Calculated properties

When a C atom (bonded to H and 2 C; one of 5 alike) of intact adsorbed benzaldehyde on TiN(111), with a full layer of O in the places of the next N, and H on one O in three (coverage 1.08 per nm²) is calculated with PBEsol ΔSCF on r2SCAN+rVV10 geometries (remark: not checked against measurements; an idealized termination; a bond of the surface opens), the core-level C 1s binding-energy shift (relative to C bonded to H and 2 C in gaseous benzaldehyde, 1.38 and 1.40 Å from its heavy neighbours, after adding the adsorbate-free surface's work function) is -2.75 eV. When the gas-phase ion-pair formation e⁻ + AsH2(tBu) → AsH2⁻ + tBu⁺ + e⁻ is calculated with ωB97M-V//ωB97X-D3(BJ) (remark: not checked against measurements), the E_th (thermochemical, 0 K) is 7.80 eV. We ran PBEsol (partly with r2SCAN force constants) + T-matrix and Boltzmann transport on Ir on C's site in 3C-SiC in F-43m (charge +1, no free-carrier scattering, 1e20 defects/cm³) (remark: the same calculation in r2SCAN missed its lab check on dopants that give free carriers; the defect's scattering is probably a little low; from a small supercell, whose images affect the defect strongly) and found that its relative reduction in κ_ph (300 K) is 67 % and its defect-induced thermal resistivity at 300 K is 4.3 m K/kW. When the reaction AlCpCl* → AlCl* + (Cp)* on Al/Co-terminated CoAl(110) is calculated with harmonic transition-state theory on rev-vdW-DF2 (remark: this method missed its lab check on barriers), the decadic logarithm of the forward rate coefficient in s⁻¹ at 200 °C is 8.7, the decadic logarithm of the forward rate coefficient in s⁻¹ at 300 °C is 9.6, the decadic logarithm of the forward rate coefficient in s⁻¹ at 400 °C is 10.2 and the log10 of the reverse reaction rate per site in s⁻¹ at unit coverages and 300 °C is 10.6. We ran B2GP-PLYP-D3(BJ)//ωB97X-D3(BJ) on the gas-phase dissociative ionization e⁻ + GaCl2(NMe2) → GaCl(NMe2)⁺ + Cl + 2 e⁻ (remark: not checked against measurements) and found that its E_th (thermochemical, 0 K) is 11.51 eV. When an O atom (neighbours Ga at 1.85 Å (which has 4 O), Ga at 1.86 Å (4 O), In at 2.15 Å (5 O)) in non-crystalline In–Ga–Zn oxide with [In]:[Ga]:[Zn] = 1:3:2 (non-defective cell, melt-quench realization 3, spectrum broadened by 1 eV, photon energies calibrated using the experimental ZnO peak) is calculated with r2SCAN with half a core hole (remark: not checked against measurements; a learned potential made the glass), the O K-edge σ_abs at peak 1 of 2 is 0.97 Mb and the σ_peak (O K-edge, 2nd of 2 peaks) is 1.26 Mb. We ran rev-vdW-DF2 on the reaction cyclo[CH(SiI3)CHCHCHCH]* → cyclo[CH(SiI2)CHCHCHCH]* + I* on Si-terminated MnP-type RhSi(011) (axes b < a < c) (remark: this method missed its lab check; the barrier may be too low, as DFT didn't follow the whole path) and found that its activation energy (E_a) relative to the adsorbed reactant state is 0.60 eV and its transition-state energy referenced to the vapor-phase reactant is -1.31 eV. We ran ωB97X-D3(BJ) on gaseous Ru(SiH3)2(chd)(CO)2 (chd: 1,3-cyclohexadiene) and found that its electric dipole moment is 3.54 D. When the gas-phase EI fragmentation pathway MoOFCl + e⁻ → MoOCl + F⁺ + 2e⁻ is calculated with CCSD(T)//ωB97X-D3(BJ) (remark: not checked against measurements; some of this molecule's thresholds have a large triples correction), the E_th (thermochemical, 0 K) is 22.91 eV. When the reaction Mo(NtBu)2(NMe2)2 → Mo(NtBu)2(NMe2)* + NMe2* (with further changes of bonds; Mo(NtBu)2(NMe2)2 = bis(tert-butylimido)bis(dimethylamido)molybdenum) on Cu₂O(100) model of the Cu native oxide, with 5.6 bridging OH sites per nm² (simulation cell cross-section 1.43 nm²) is calculated with r2SCAN+rVV10 (remark: not checked against measurements; other bonds change too), the reaction energy from the separated reactants to the adsorbed products, with the surface annealed is -1.84 eV. We ran scalar-relativistic Hartree-Fock on an isolated pair of neutral F atoms (lowest electronic state found, relative to the separate atoms) (remark: not checked against measurements) and found that its V(r = 0.7 Å) is 58.63 eV, its V(r = 0.8 Å) is 30.50 eV, its V(r = 0.9 Å) is 15.58 eV, its V(r = 1 Å) is 7.755 eV, its V(r = 1.1 Å) is 3.817 eV and its V(r = 1.2 Å) is 2.038 eV. When a short-circuited Hf(0001)/wurtzite Al₀.₇₅Sc₀.₂₅N(0001)/Hf(0001) capacitor (8 cation planes thick, ordered alloy with zigzag chains of the rarer cation, hcp Hf strained to fit the film, single domain, planes counted from the interface that the polarization points away from) is calculated with r2SCAN+rVV10 (remark: not checked against measurements; an interface reacted), the layer-resolved density of states at E_F for cation layer 1 is 0.17 per eV per cation, the layer-resolved density of states at E_F for cation layer 2 is 0.035 per eV per cation, the layer-resolved density of states at E_F for cation layer 3 is 0.0038 per eV per cation, the layer-resolved density of states at E_F for cation layer 4 is 0.00073 per eV per cation, the layer-resolved density of states at E_F for cation layer 5 is 0.00032 per eV per cation and the layer-resolved density of states at E_F for cation layer 6 is 0.0015 per eV per cation. We ran B2GP-PLYP-D3(BJ)//ωB97X-D3(BJ) on the EI fragmentation CF₃SH + e⁻ → [SH]⁺ + CF₃ + 2e⁻ (gas phase) (parent molecule: trifluoromethanethiol) (remark: not checked against measurements) and found that its E_th (thermochemical, 0 K) is 13.44 eV. When SiH₃CH₃* dissociation into CH₃* and SiH₃* on Mo(110) is calculated with harmonic transition-state theory on RPBE//rev-vdW-DF2 (remark: it probably has a faster way to split), the decadic logarithm of the forward rate coefficient in s⁻¹ at 200 °C is 7.9, the decadic logarithm of the forward rate coefficient in s⁻¹ at 300 °C is 8.8, the decadic logarithm of the forward rate coefficient in s⁻¹ at 400 °C is 9.5, the log10 of the reverse reaction rate per site in s⁻¹ at unit coverages and 300 °C is 4.8 and the base-10 logarithm of the reactive sticking coefficient at 300 °C is 0.0. When atomic Al adsorbed on Al-terminated θ-CuAl2(001) precovered with 10.9 Al per nm² (cell cross-section 1.46 nm^2) is calculated with rev-vdW-DF2 (remark: an adsorbed state may be short-lived), the shortest aluminum-aluminum bond from adsorbate to surface is 2.69 angstrom. When Ge-doped antipolar orthorhombic Pbca ZrO₂ with 6.25% of the cation sites occupied by Ge (Zr₃₀Ge₂O₆₄ SQS supercell, one configuration, matched to the polar phase's (001) plane at +3% biaxial strain, own lowest-energy orientation) is calculated with r2SCAN+rVV10 (remark: not checked against measurements), the energy relative to the monoclinic film is 116.8 meV per formula unit. We ran r2SCAN meta-GGA on the C_{O}-Hᵢ complex in monoclinic HfO₂ in P2₁/c (O sublattice position coordinated by 4 Hf atoms, mean separation 2.20 Å, total spin magnetization 1 μB (charge state 0), 0 μB (charge state -1), metastable state of the 0 defect) (remark: one charge is never the lowest (negative U); the host also self-traps holes; such barriers missed their lab check, and real ones can be far lower) and found that its Marcus hole-capture barrier, q = -1 is 0.22 eV. We ran CCSD(T)//PBE0-D3(BJ) on the gas-phase reaction GeMe3(GeH3) → GeMe3 + GeH3 and found that its bond dissociation enthalpy at 298 K is 301.5 kJ mol⁻¹. We ran rev-vdW-DF2//r2SCAN+rVV10 on tricarbonyl(trimethylenemethane)ruthenium adsorbed on a full inhibitor layer of pivalic acid (bound by tBuCOOH → C5H9O2* + ½ H2; 3.4 per nm²) on bare Cu(111) slab (simulation cell cross-section 1.48 nm²) (remark: not checked against measurements) and found that its adsorption energy for molecular (undissociated) adsorption, negative if favorable is -0.40 eV. When cleavage of the PF–O bond in gas-phase POF is calculated with PBE0-D3(BJ)//ωB97X-D3(BJ) (remark: not checked against measurements), the bond dissociation energy D_0 is 6.77 eV. When Zn_{Sr} in cubic O₃SrTi is calculated with HSE06 hybrid DFT, the nearest-neighbour Zn–O distance, charge state +2 is 1.98 angstrom, the Zn displacement from the ideal lattice site, charge state +2 is 0.81 angstrom, the nearest-neighbour Zn–O distance, charge state 0 is 2.07 angstrom and the Zn displacement from the ideal lattice site, charge state 0 is 0.91 angstrom. When a bilayer of H-MoSTe (S-Mo-Te from the bottom) on WSe2 in AbA BcB stacking (stacking listed bottom to top, anions in uppercase, layers strained to a common in-plane lattice constant) is calculated with HSE06 on r2SCAN+rVV10 geometries (remark: not checked against measurements), the vacuum-aligned VBM at Γ (upper-side vacuum) is -3.927 eV, the VBM weight on layer 1 from the bottom is 64 %, the VBM weight on layer 2 from the bottom is 36 %, the E_C − E_vac,top at 0.56 of the Γ→K path is -3.127 eV, the proportion of the conduction-band-edge state localised in layer 1 from the bottom is 2 % and the proportion of the conduction-band-edge state localised in layer 2 from the bottom is 98 %. When polar orthorhombic (Pca21) HfO₂ with Gd on 12.5% of the cation sites and compensating vacancies on 3.12% of the O sites ((001) growth plane, +2% biaxial strain, disorder represented by a single quasi-random Hf₂₈Gd₄O₆₂ supercell) is calculated with r2SCAN+rVV10, the average Born effective charge of Gd is 3.98 e, the average Born effective charge of Hf is 5.13 e and the average Born effective charge of O is -2.58 e. We ran r2SCAN meta-GGA on a vacancy of In in InGaZnO4 in P2/m (with its cations ordered, on the In site with 6 O neighbours at a mean 2.19 Å, net spin 1 μB at charge -2 and 0 μB at charge -3) (remark: such barriers missed their lab check, and real ones can be far lower) and found that its classical electron trapping barrier from configuration-coordinate potential energy curves, defect charge -2 before capture is 0.25 eV. When the reaction [Cd(H₂O)₇]²⁺ + C₆H₅O₇³⁻ ⇌ [Cd(C₆H₅O₇)(H₂O)₅]⁻ + 2 H₂O in aqueous solution (ligand, in any protonation state: citrate) is calculated with ωB97M-V/C-PCM//B3LYP-D4 with no outer waters (remark: the same calculation in ωB97M-V/SMD missed its lab check), the binding constant expressed as log10 K at 25 °C is 24.9. When the isolated neutral Cl–Bi diatomic system (lowest-energy state found, with respect to the isolated atoms) is calculated with scalar-relativistic Hartree-Fock (remark: not checked against measurements), the V(r = 0.3 Å) is 8245.1 eV, the V(r = 0.35 Å) is 5580.8 eV, the V(r = 0.4 Å) is 3888.9 eV, the V(r = 0.45 Å) is 2777.1 eV, the V(r = 0.5 Å) is 2033.7 eV and the V(r = 0.6 Å) is 1170.9 eV. When F⁻ production by DEA to gas-phase AlF₂ with AlF as the neutral fragment is calculated with B2GP-PLYP-D3(BJ)//ωB97X-D3(BJ) (remark: not checked against measurements), the E_th (thermochemical, 0 K) is 1.20 eV. When a 6-atom Sn cluster on Si(111), with one H on each top Si atom (lowest flat-lying form) is calculated with r2SCAN+rVV10 (remark: the flat form isn't level), the minimum Sn–Sn distance within the cluster is 2.73 angstrom, the closest contact with a surface H atom is 2.62 angstrom, the Σq_Bader over the cluster atoms is 0.14 e, the sum of the Hirshfeld spin moments of the cluster atoms is 0.0 Bohr magnetons and the E_adh (vs. isolated cluster at its as-adsorbed geometry, positive if bound) is 0.71 eV. When an amorphous ternary oxide containing indium and zinc in a mole ratio of 1 to 5 (quenched sample no. 2, free of defects) is calculated with LAK ΔSCF on r2SCAN geometries (remark: such values missed their lab check; a learned potential made the glass), the mean O 1s − In 3d core-level binding energy difference minus that of crystalline In₂O₃ is -0.11 eV and the mean O 1s − Zn 2p core-level binding energy difference minus that of crystalline ZnO is -0.49 eV. We ran RPBE + dilute-defect thermodynamics on interstitial Pt in PtAl in P213 (remark: not checked against measurements) and found that its effective energy of formation of the defect at low temperature, stoichiometric crystal is 3.83 eV. When the reaction MoF6 → MoF5* + F* (opening one of the surface's Si-O bonds) on methylated amorphous SiO₂ with 2.8 × 10¹⁴ Si-CH₃/cm² and 1.4 × 10¹⁴ OH/cm² (SiOCH model) (in-plane cell area 1.45 nm², pressure of the gas 10 Pa) is calculated with transition-state theory on r2SCAN+rVV10 (remark: this method missed its lab check on sticking probabilities; one patch of a glass that a learned potential made; the slab may have a lower form; with estimated vibrations), the log10 of the pre-exponential factor for the reaction from the adsorbed state in s⁻¹ at 250 °C is 10.7 and the common logarithm of the forward reaction rate coefficient (per second, from the adsorbed state) at 250 °C is 2.2. We ran harmonic transition-state theory on RPBE//rev-vdW-DF2 on CH₃C(O)NC* dissociation into CH₃* and CNCO* on Co(0001) and found that its decadic logarithm of the forward rate coefficient in s⁻¹ at 200 °C is -11.4, its decadic logarithm of the forward rate coefficient in s⁻¹ at 300 °C is -7.3, its decadic logarithm of the forward rate coefficient in s⁻¹ at 400 °C is -4.3 and its log10 of the reverse reaction rate per site in s⁻¹ at unit coverages and 300 °C is -3.1.